Relaxed structures from a DFT study of Au on Ga's site in GaN (P63mc)

They can include metastable forms, forms that only their symmetry keeps from distorting, and reference structures, such as a clean host or a free molecule. Many lattices were held, and may come from another functional. Learned potentials proposed many of the starting structures, and made any amorphous part.

A supercell with the defect (1 Au, 77 Ga and 78 N atoms, charge +1, net moment 1 μB), relaxed in HSE06:
156
Lattice="11.1438 -2.7574 5.1846 -1.592 -8.2721 10.3692 6.3679 -5.5148 -10.3692" pbc="T T T"
N 7.961 -6.438 -8.412
Ga 6.367 -7.355 -7.77
N 9.547 -7.355 -5.824
N 12.716 -7.356 -5.827
N 6.367 -7.349 -5.821
N 4.768 -4.6 -5.805
Ga 6.376 -9.189 -5.197
Ga 4.774 -6.442 -5.174
Ga 7.959 -6.441 -5.174
Ga 11.129 -6.433 -5.183
N 6.378 -9.187 -3.242
N 9.554 -9.19 -3.231
N 12.736 -9.191 -3.232
N 15.916 -9.195 -3.228
N 4.776 -6.438 -3.225
N 7.961 -6.434 -3.226
N 11.141 -6.434 -3.232
N 3.183 -3.679 -3.225
N 6.367 -3.678 -3.23
Ga 4.778 -10.092 -2.652
Ga 7.965 -10.108 -2.599
Ga 11.144 -10.111 -2.594
Ga 14.318 -10.118 -2.59
Ga 6.37 -7.35 -2.593
Ga 9.551 -7.354 -2.591
Ga 12.723 -7.356 -2.588
Ga 15.872 -7.379 -2.559
Ga 4.777 -4.598 -2.592
Ga 7.959 -4.595 -2.594
N 6.507 -12.947 -0.695
N 4.776 -9.954 -0.694
N 7.964 -10.109 -0.64
N 11.147 -10.11 -0.639
N 14.327 -10.108 -0.639
N 9.554 -7.352 -0.637
N 12.735 -7.352 -0.637
N 3.178 -7.338 -0.64
N 6.376 -7.338 -0.639
N 4.78 -4.598 -0.639
N 7.961 -4.593 -0.641
N 11.145 -4.599 -0.642
N 3.194 -1.85 -0.64
Au 4.801 -11.938 0.015
Ga 8.013 -11.932 0.014
Ga 11.157 -11.945 0
Ga 14.325 -11.946 -0.012
Ga 6.409 -9.158 0.014
Ga 9.563 -9.185 0.001
Ga 12.736 -9.189 0.001
Ga 4.778 -6.431 0.001
Ga 7.969 -6.424 0
Ga 11.144 -6.434 0
Ga 14.32 -6.433 0.011
Ga 3.19 -3.689 0
Ga 6.37 -3.676 -0.002
Ga 9.554 -3.681 -0.014
Ga 1.602 -0.972 0.015
N 14.32 -11.944 1.944
N 9.552 -3.687 1.942
N 9.549 -14.705 1.953
N 7.965 -11.948 1.959
N 11.145 -11.946 1.954
N 3.182 -9.188 1.958
N 6.371 -9.189 1.958
N 9.55 -9.193 1.954
N 12.733 -9.19 1.954
N 1.59 -6.432 1.954
N 4.777 -6.435 1.953
N 7.961 -6.435 1.953
N 11.143 -6.435 1.955
N 3.185 -3.68 1.952
N 6.368 -3.677 1.953
N 4.775 -11.95 2.117
Ga 6.411 -12.892 2.628
Ga 9.562 -12.87 2.596
Ga 12.734 -12.866 2.586
Ga 4.776 -10.061 2.628
Ga 7.963 -10.109 2.603
Ga 11.143 -10.108 2.592
Ga 14.323 -10.106 2.59
Ga 9.552 -7.354 2.592
Ga 12.734 -7.354 2.592
Ga 3.182 -7.342 2.594
Ga 6.371 -7.344 2.596
Ga 1.593 -4.594 2.588
Ga 4.777 -4.597 2.591
Ga 7.957 -4.599 2.587
Ga 11.143 -4.6 2.585
Ga 3.19 -1.848 2.595
Ga 6.363 -1.841 2.586
N 14.165 -15.717 4.481
N 9.551 -12.867 4.548
N 12.732 -12.865 4.545
N 1.595 -10.113 4.549
N 11.142 -10.108 4.547
N 3.186 -7.354 4.544
N 6.365 -7.356 4.547
N 9.55 -7.354 4.546
N 12.735 -7.35 4.546
N 1.595 -4.593 4.54
N 4.775 -4.597 4.544
N 7.948 -4.609 4.543
N 11.143 -4.597 4.545
N 6.375 -12.872 4.567
N 4.775 -10.103 4.566
N 7.959 -10.11 4.552
Ga 12.68 -14.686 5.199
Ga 4.776 -11.949 5.189
Ga 7.965 -11.945 5.196
Ga 11.135 -11.941 5.186
Ga 14.287 -11.915 5.2
Ga 3.178 -9.185 5.194
Ga 6.372 -9.189 5.196
Ga 9.551 -9.19 5.187
Ga 12.727 -9.182 5.186
Ga 1.598 -6.429 5.171
Ga 4.776 -6.434 5.184
Ga 7.955 -6.446 5.186
Ga 11.142 -6.443 5.185
Ga 3.186 -3.678 5.184
Ga 6.362 -3.679 5.185
Ga 9.54 -3.731 5.199
N 12.729 -14.706 7.142
N 7.961 -11.947 7.145
N 11.146 -11.95 7.139
N 3.182 -9.19 7.144
N 6.368 -9.192 7.145
N 9.552 -9.191 7.141
N 1.602 -6.428 7.126
N 4.778 -6.433 7.136
N 7.961 -6.436 7.138
N 11.143 -6.431 7.138
Ga 0.018 -7.362 7.716
Ga 9.552 -12.869 7.775
Ga 12.733 -12.867 7.785
Ga 1.595 -10.115 7.775
Ga 4.775 -10.113 7.776
Ga 7.96 -10.11 7.778
Ga 11.143 -10.11 7.775
Ga 3.19 -7.352 7.774
Ga 6.366 -7.353 7.773
Ga 9.552 -7.353 7.775
N 4.775 -10.112 9.729
N 7.96 -10.11 9.734
N 11.146 -10.111 9.733
N 3.204 -7.354 9.729
N 6.371 -7.352 9.726
N 9.554 -7.351 9.732
Ga 11.143 -11.955 10.358
Ga 3.189 -9.193 10.368
Ga 6.363 -9.188 10.355
Ga 9.553 -9.191 10.352
N 11.145 -11.959 12.314
N 6.358 -9.186 12.311
N 9.552 -9.192 12.329
Ga 7.942 -10.12 12.899
